Simulation summary

We ran r2SCAN on Co1 La6 Ni1 Sn2 in I4/mmm, no. 139 and found that its electron occupation of the 3d subshell per nickel atom is 8.7, its nickel 3d band centre (filled states only, Fermi level at zero) is -3.13 eV, its electron occupation of the 5s subshell per tin atom is 1.5, its tin 5s band centre (filled states only, Fermi level at zero) is -6.82 eV, its electron occupation of the 5p subshell per tin atom is 3.1 and its tin 5p band centre (filled states only, Fermi level at zero) is -1.53 eV.
We ran r2SCAN on Ag3 Pt1 Sr4 in Pmm2, no. 25 and found that its electron occupation of the 5d subshell per platinum atom is 9.5, its platinum 5d band centre (filled states only, Fermi level at zero) is -2.56 eV, its electron occupation of the 4d subshell per silver atom is 9.9 and its silver 4d band centre (filled states only, Fermi level at zero) is -5.09 eV.
We ran r2SCAN+rVV10 on Br4 Hg1 In2 Sn1 in C2/m, no. 12 and found that its electron occupation of the 5d subshell per mercury atom is 10, its occupied Hg 5d band center relative to the valence band maximum is -6.31 eV, its electron occupation of the 5s subshell per indium atom is 1.9, its occupied In 5s band center relative to the valence band maximum is -3.36 eV, its electron occupation of the 5p subshell per indium atom is 1.1 and its electron occupation of the 5s subshell per tin atom is 2.0.
We ran r2SCAN on Eu4 K2 Na2 Nb2 O13 in C2/c, no. 15 and found that its electron occupation of the 4d subshell per niobium atom is 2.6, its occupied Nb 4d band center relative to the valence band maximum is -4.07 eV, its electron occupation of the 2p subshell per oxygen atom is 4.9 and its occupied O 2p band center relative to the valence band maximum is -2.48 eV.
When As3 Na1 O12 Zr2 in R-3c, no. 167 is calculated with r2SCAN, the electron occupation of the 4d subshell per zirconium atom is 1.7, the occupied Zr 4d band center relative to the valence band maximum is -3.35 eV, the electron occupation of the 4s subshell per arsenic atom is 0.5, the occupied As 4s band center relative to the valence band maximum is -8.30 eV, the electron occupation of the 4p subshell per arsenic atom is 1.1 and the occupied As 4p band center relative to the valence band maximum is -4.62 eV.
We ran r2SCAN+rVV10 on Ag3 Ba1 Sb2 in C2/m, no. 12 and found that its electron occupation of the 5p subshell per antimony atom is 4.2 and its antimony 5p band centre (filled states only, Fermi level at zero) is -2.79 eV.
We ran r2SCAN+rVV10 on C6H10Cl2N2 in P-1 and found that its electron occupation of the 3p subshell per chlorine atom is 5.7 and its occupied Cl 3p band center relative to the valence band maximum is -0.47 eV.
When Ga4 La1 Sr2 in Immm, no. 71 is calculated with r2SCAN, the electron occupation of the 4p subshell per gallium atom is 2.6 and the gallium 4p band centre (filled states only, Fermi level at zero) is -1.72 eV.
We ran r2SCAN on Co2 Pd1 Sb4 Ti8 in I-42m, no. 121 and found that its electron occupation of the 3d subshell per titanium atom is 3.0, its titanium 3d band centre (filled states only, Fermi level at zero) is -1.79 eV, its electron occupation of the 3d subshell per cobalt atom is 7.8, its cobalt 3d band centre (filled states only, Fermi level at zero) is -2.33 eV, its electron occupation of the 4d subshell per palladium atom is 9.4 and its palladium 4d band centre (filled states only, Fermi level at zero) is -3.47 eV.
We ran r2SCAN on Cd1 Np1 O6 Rb2 in Fm-3m, no. 225 and found that its electron occupation of the 4p subshell per rubidium atom is 5.9, its rubidium 4p band centre (filled states only, Fermi level at zero) is -8.72 eV, its electron occupation of the 4d subshell per cadmium atom is 9.9, its cadmium 4d band centre (filled states only, Fermi level at zero) is -6.66 eV, its electron occupation of the 6d subshell per neptunium atom is 1.8 and its neptunium 6d band centre (filled states only, Fermi level at zero) is -3.15 eV.
We ran r2SCAN on Ba2 Ga1 Pt2 Sn3 in Cm, no. 8 and found that its electron occupation of the 4p subshell per gallium atom is 2.4, its gallium 4p band centre (filled states only, Fermi level at zero) is -2.94 eV, its electron occupation of the 5s subshell per tin atom is 1.5, its tin 5s band centre (filled states only, Fermi level at zero) is -7.30 eV, its electron occupation of the 5p subshell per tin atom is 3.0 and its tin 5p band centre (filled states only, Fermi level at zero) is -2.91 eV.
When Cs1 Fe1 I3 in C2/c, no. 15 is calculated with r2SCAN+U+rVV10, the electron occupation of the 5p subshell per cesium atom is 6.0, the occupied Cs 5p band center relative to the valence band maximum is -7.61 eV, the electron occupation of the 3d subshell per iron atom is 6.3, the occupied Fe 3d band center relative to the valence band maximum is -3.91 eV, the electron occupation of the 5p subshell per iodine atom is 5.6 and the occupied I 5p band center relative to the valence band maximum is -1.53 eV.
We ran r2SCAN on Fe1 Pd5 Pt2 in Pbam, no. 55 and found that its electron occupation of the 3d subshell per iron atom is 6.3, its iron 3d band centre (filled states only, Fermi level at zero) is -4.04 eV, its electron occupation of the 4d subshell per palladium atom is 9.3, its palladium 4d band centre (filled states only, Fermi level at zero) is -2.84 eV, its electron occupation of the 5d subshell per platinum atom is 9.0 and its platinum 5d band centre (filled states only, Fermi level at zero) is -3.09 eV.
When Ga1 Ru3 Sc2 in R-3m, no. 166 is calculated with r2SCAN, the electron occupation of the 3d subshell per scandium atom is 1.7, the scandium 3d band centre (filled states only, Fermi level at zero) is -2.03 eV, the electron occupation of the 4d subshell per ruthenium atom is 7.3, the ruthenium 4d band centre (filled states only, Fermi level at zero) is -2.61 eV, the electron occupation of the 4s subshell per gallium atom is 1.1 and the gallium 4s band centre (filled states only, Fermi level at zero) is -7.51 eV.
When Al2 Co2 Cu2 Hf1 Ti1 in P-4m2, no. 115 is calculated with r2SCAN, the electron occupation of the 3d subshell per copper atom is 9.6, the copper 3d band centre (filled states only, Fermi level at zero) is -3.90 eV, the electron occupation of the 3p subshell per aluminum atom is 2.7 and the aluminum 3p band centre (filled states only, Fermi level at zero) is -3.43 eV.
We ran r2SCAN+rVV10 on CsSmSe2 in R-3m and found that its electron occupation of the 5p subshell per cesium atom is 6.0, its occupied Cs 5p band center relative to the valence band maximum is -8.17 eV, its electron occupation of the 5d subshell per samarium atom is 1.8, its electron occupation of the 4p subshell per selenium atom is 4.9 and its occupied Se 4p band center relative to the valence band maximum is -1.38 eV.
We ran r2SCAN+U+rVV10 on Ag2 Br6 Mn1 Tl1 in R3, no. 146 and found that its electron occupation of the 6s subshell per thallium atom is 2.0, its thallium 6s band centre (filled states only, Fermi level at zero) is -3.72 eV, its electron occupation of the 6p subshell per thallium atom is 0.9, its electron occupation of the 4d subshell per silver atom is 9.8, its silver 4d band centre (filled states only, Fermi level at zero) is -3.03 eV and its electron occupation of the 3d subshell per manganese atom is 5.2.
We ran r2SCAN+rVV10 on C2H8Br2CdN4S2 in Pnma, no. 62 and found that its electron occupation of the 1s subshell per hydrogen atom is 0.5, its occupied H 1s band center relative to the valence band maximum is -7.98 eV, its electron occupation of the 3p subshell per sulfur atom is 4.5, its occupied S 3p band center relative to the valence band maximum is -1.61 eV, its electron occupation of the 4p subshell per bromine atom is 5.7 and its occupied Br 4p band center relative to the valence band maximum is -1.41 eV.
When As1 Ca2 Pd4 Sn3 in P-4m2, no. 115 is calculated with r2SCAN, the electron occupation of the 4s subshell per arsenic atom is 1.8, the arsenic 4s band centre (filled states only, Fermi level at zero) is -11.12 eV, the electron occupation of the 4p subshell per arsenic atom is 3.7 and the arsenic 4p band centre (filled states only, Fermi level at zero) is -3.50 eV.
We ran r2SCAN+rVV10 on C8H6N4O8 in P2_1/c, no. 14 and found that its electron occupation of the 2p subshell per carbon atom is 2.7, its occupied C 2p band center relative to the valence band maximum is -4.76 eV, its electron occupation of the 1s subshell per hydrogen atom is 0.7, its occupied H 1s band center relative to the valence band maximum is -5.35 eV, its electron occupation of the 2p subshell per oxygen atom is 4.2 and its occupied O 2p band center relative to the valence band maximum is -3.96 eV.
When Er1 In1 Zn1 in P6_3/mmc, no. 194 is calculated with r2SCAN, the electron occupation of the 5p subshell per indium atom is 2.9 and the indium 5p band centre (filled states only, Fermi level at zero) is -2.29 eV.
We ran r2SCAN on Al1 Mn1 Ti2 in P4/mmm, no. 123 and found that its electron occupation of the 3d subshell per titanium atom is 3.0, its titanium 3d band centre (filled states only, Fermi level at zero) is -2.00 eV, its electron occupation of the 3d subshell per manganese atom is 6.0, its manganese 3d band centre (filled states only, Fermi level at zero) is -1.75 eV, its electron occupation of the 3p subshell per aluminum atom is 2.6 and its aluminum 3p band centre (filled states only, Fermi level at zero) is -3.02 eV.
We ran r2SCAN+rVV10 on F7 Ge1 Tl3 in Cm, no. 8 and found that its electron occupation of the 6s subshell per thallium atom is 1.8, its occupied Tl 6s band center relative to the valence band maximum is -2.18 eV, its electron occupation of the 6p subshell per thallium atom is 0.5, its occupied Tl 6p band center relative to the valence band maximum is -3.06 eV, its electron occupation of the 4s subshell per germanium atom is 0.5 and its occupied Ge 4s band center relative to the valence band maximum is -8.42 eV.
We ran r2SCAN+rVV10 on Ag3 Sb1 Te4 in Pmn2_1, no. 31 and found that its electron occupation of the 4d subshell per silver atom is 9.9, its silver 4d band centre (filled states only, Fermi level at zero) is -4.26 eV, its electron occupation of the 5s subshell per antimony atom is 1.6, its antimony 5s band centre (filled states only, Fermi level at zero) is -10.70 eV, its electron occupation of the 5p subshell per antimony atom is 2.9 and its electron occupation of the 5s subshell per tellurium atom is 1.8.
We ran r2SCAN on Nb8Co2RhSb4 in I-42m and found that its electron occupation of the 5s subshell per antimony atom is 1.4, its antimony 5s band centre (filled states only, Fermi level at zero) is -10.49 eV, its electron occupation of the 5p subshell per antimony atom is 3.4 and its antimony 5p band centre (filled states only, Fermi level at zero) is -3.94 eV.
We ran r2SCAN on B1 Rh1 Ru2 Y1 in P4/mmm, no. 123 and found that its electron occupation of the 4d subshell per yttrium atom is 2.0, its yttrium 4d band centre (filled states only, Fermi level at zero) is -2.13 eV, its electron occupation of the 4d subshell per ruthenium atom is 7.3, its ruthenium 4d band centre (filled states only, Fermi level at zero) is -2.01 eV, its electron occupation of the 4d subshell per rhodium atom is 8.2 and its rhodium 4d band centre (filled states only, Fermi level at zero) is -2.60 eV.
When Ga5 La1 Pt2 in Immm, no. 71 is calculated with r2SCAN, the electron occupation of the 4s subshell per gallium atom is 1.1, the gallium 4s band centre (filled states only, Fermi level at zero) is -6.94 eV, the electron occupation of the 4p subshell per gallium atom is 2.1 and the gallium 4p band centre (filled states only, Fermi level at zero) is -4.05 eV.
We ran r2SCAN on Al5 As1 Ru6 in Immm, no. 71 and found that its electron occupation of the 4d subshell per ruthenium atom is 7.6, its ruthenium 4d band centre (filled states only, Fermi level at zero) is -2.26 eV, its electron occupation of the 3p subshell per aluminum atom is 2.0, its aluminum 3p band centre (filled states only, Fermi level at zero) is -3.90 eV, its electron occupation of the 4s subshell per arsenic atom is 1.4 and its arsenic 4s band centre (filled states only, Fermi level at zero) is -12.83 eV.
We ran r2SCAN on Pt2Cu5Al in Pbam and found that its electron occupation of the 5d subshell per platinum atom is 9.2, its platinum 5d band centre (filled states only, Fermi level at zero) is -3.84 eV, its electron occupation of the 3d subshell per copper atom is 9.8, its copper 3d band centre (filled states only, Fermi level at zero) is -2.97 eV, its electron occupation of the 3p subshell per aluminum atom is 2.4 and its aluminum 3p band centre (filled states only, Fermi level at zero) is -4.77 eV.
When Sc6 Se1 Si2 Te3 in C2/m, no. 12 is calculated with r2SCAN, the electron occupation of the 5p subshell per tellurium atom is 4.7, the tellurium 5p band centre (filled states only, Fermi level at zero) is -3.89 eV, the electron occupation of the 4p subshell per selenium atom is 4.8 and the selenium 4p band centre (filled states only, Fermi level at zero) is -4.90 eV.
We ran r2SCAN+U on Cu1 La5 Ni4 O20 Sr5 in P1, no. 1 and found that its electron occupation of the 3d subshell per nickel atom is 8.1, its nickel 3d band centre (filled states only, Fermi level at zero) is -3.78 eV, its electron occupation of the 2p subshell per oxygen atom is 5.0 and its oxygen 2p band centre (filled states only, Fermi level at zero) is -2.60 eV.
We ran r2SCAN on Cu1 La2 Pd3 in Pmm2, no. 25 and found that its electron occupation of the 5d subshell per lanthanum atom is 2.0, its lanthanum 5d band centre (filled states only, Fermi level at zero) is -2.52 eV, its electron occupation of the 4f subshell per lanthanum atom is 0.2, its lanthanum 4f band centre (filled states only, Fermi level at zero) is -2.25 eV, its electron occupation of the 4d subshell per palladium atom is 9.3 and its palladium 4d band centre (filled states only, Fermi level at zero) is -3.00 eV.